Computed values

Task: estimate the DFT-r2SCAN result for Co$_2$CuGe$_2$ in Pnma.
Answer: G-modulus 58 GPa and elastic modulus 154 GPa

Task: estimate the DFT-PBEsol result for Ni$_2$Ti in Fd$\bar{3}$m.
Answer: computed band gap 0.00 eV

Task: estimate the HSEsol result for Hf(CN2)2 in Pbcn.
Answer: volume 16.2 Å³/atom

Q: What does phonons at Γ and the response to a field (r2SCAN+rVV10) give for PbSb2Te4 in R-3m?
A: The total (electronic + ionic) dielectric constant passed to AMSET is 156.3 and the polar phonon effective energy ħω_eff is 17 meV.

Q: What does r2SCAN+rVV10 give for a (001)-oriented surface of Al$_2$CaN$_6$Si$_2$Sr in P1?
A: The specific surface energy is 1.71 J/m^2.

Q: What does the Boltzmann equation for a metal (on r2SCAN's electron-phonon coupling, with PBEsol's spin-orbit correction) give for LuN$_3$Zr$_2$ in Immm?
A: The electron mean free path λ at room temperature (r2SCAN, with any SOC correction) is 6.6 nm, the resistivity due to phonon scattering at room temperature, calculated with the r2SCAN functional and any correction for spin-orbit interaction is 15.64 μΩ-cm, the ρ(300 K) for 8 nm × 8 nm wire (r2SCAN, SOC-corrected where applicable) is 23.0 μΩ-cm, the τ$_{Drude}$(300 K) is 6.67 fs, the r2SCAN electrical resistivity anisotropy ratio (max/min, including any SOC correction) is 1.35 and the lowest principal value of ρ$_e$-ph at room temperature from r2SCAN with any correction for spin-orbit interaction is 14.15 μΩ-cm.

Task: estimate the DFT-r2SCAN result for LiNi4O5 in I4/m.
Answer: bulk elastic modulus 187 GPa

Task: estimate the r2SCAN with the coupling to phonons result for CuSi$_2$Y in C2/m (spin-orbit: if heavy).
Answer: electronic heat capacity coefficient calculated with r2SCAN, after any correction for spin-orbit interaction 1.54 mJ/(mol K²)

Task: estimate the DFT-HSE06 result for LaYO2(O2) in Cm.
Answer: magnetization M 0.00 μB per atom

Task: estimate the DFT-r2SCAN result for Ca$_2$Fe$_2$N$_3$ in C2/m.
Answer: r2SCAN BTE mean free path Λ$_{50}$ at 50% thermal conductivity accumulation at room temperature 27.5 nm, four-phonon contribution to the total scattering rate of heat-carrying phonons at room temperature (BTE, r2SCAN) 6.3 % and proportion of κ$_{lat}$ remaining with grain-boundary scattering in 50 nm grains at room temperature (r²SCAN meta-GGA) 59.8 %

Q: What does r2SCAN, from the optical spectrum give for YMg12 in I4/mmm?
A: The free-carrier plasma frequency ω$_p$ is 4.55 eV.

Q: What does DFT-r2SCAN give for Ge$_4$Lu$_4$Mg in Pnma?
A: The bulk elastic modulus is 84 GPa.

Task: estimate the DFT-r2SCAN result for ZrNi4Zn in F-43m.
Answer: magnetization M 0.00 μB per atom

Task: estimate the DFT-r2SCAN result for HgPt$_2$S$_3$ in P$\bar{3}$m1.
Answer: mass density 9.80 g/cc, energy relative to the most stable decomposition products -1 meV atom⁻¹, cohesive energy 3.89 eV/atom and DOS at the Fermi level 0.10 per eV per atom

Task: estimate the r2SCAN, with independent particles result for Co$_3$W in P$\bar{6}$m2.
Answer: thin-film extinction coefficient (k) at λ = 193 nm 2.23, n (film, λ = 193 nm) 1.27 and thickness for OD 3 at 193 nm 49 nm

Task: estimate the DFT-HSE06 result for Cd2ZnTe2Se in P3m1.
Answer: computed min. direct gap 1.33 eV

Q: What does r2SCAN+rVV10 with independent particles and HSE06's gap give for Ge$_2$Se$_2$Te in Cc (gap: HSE06, wavelength: 589, thickness: 500)?
A: The spread of the absorption onset energy E$_{onset}$ between polarisations is 0.27 eV, the α(589 nm) is 3.62 per μm, the theoretical maximum solar cell efficiency for a film 500 nm thick is 23.1 % and the ε$_∞$ (IPA) is 7.36.

Q: What does DFT-r2SCAN give for the (10-11) surface of SrMg2N2 in P-3m1?
A: The valence band maximum below the vacuum level is 3.00 eV.

Task: estimate the DFT-r2SCAN result for a (001)-oriented surface of Ag$_2$Cu$_3$ in P4/nmm.
Answer: specific surface energy 1.01 J/m^2

Q: What does DFT-r2SCAN give for a (121)-oriented surface of Er$_3$STl in Pnma?
A: The specific surface energy is 1.11 J/m^2.

Task: estimate the DFT-r2SCAN result for Ge$_2$O$_5$Sr in C2/c.
Answer: volume 15.3 Å³/atom

Task: estimate the DFT-r2SCAN result for a (101)-oriented surface of BaGa$_6$Pd in P4/mmm.
Answer: work function φ 3.05 eV

Task: estimate the DFT-r2SCAN result for the (110) surface of Mg2IrAl in F-43m.
Answer: specific surface energy 1.13 J/m^2

Task: estimate the DFT-r2SCAN result for the (001) surface of Sc2ZnN in Cmcm.
Answer: specific surface energy 1.48 J/m^2

Q: What does DFT-r2SCAN give for beta-Li3PO4 in Pmn21?
A: The magnetization M is 0.00 μB per atom.

Task: estimate the DFT-r2SCAN result for Ca$_2$O$_3$Zn in Cmc2$_1$.
Answer: LTC in the direction of easiest heat flow at room temperature from the phonon Boltzmann equation at the r2SCAN level 17.74 W/mK

Q: What does DFT-HSE06 give for TbMoO4Cl in C2/m (remark: 4f levels left out)?
A: The computed band gap is 3.98 eV.

Q: What does r2SCAN with the coupling to phonons give for B$_3$Mo$_5$ in I4/mcm?
A: The electronic heat capacity coefficient calculated with r2SCAN, after any correction for spin-orbit interaction is 15.04 mJ/(mol K²).

Task: estimate the DFT-r2SCAN result for the (30-31) surface of SrPd4Ga6 in P-6m2.
Answer: specific surface energy 1.03 J/m^2

Task: estimate the r2SCAN+rVV10 result for Sc5AsTe5 in C2/m.
Answer: mass density 5.44 g/cc, energy relative to the most stable decomposition products 44 meV atom⁻¹, cohesive energy 4.78 eV/atom and DOS at the Fermi level 0.43 per eV per atom

Task: estimate the DFT-r2SCAN result for Al$_7$Cr in Fm$\bar{3}$m.
Answer: maximum local magnetic moment 3.24 μB, μ$_{0M}$ 0.33 T, magnitude of the spin polarisation of the Fermi-level density of states 12 % and energy change from FM to the most stable non-FM ordering 197 meV per magnetic atom

Task: estimate the DFT-r2SCAN result for the (01-12) surface of Ir2Cu in P-3m1.
Answer: specific surface energy 2.53 J/m^2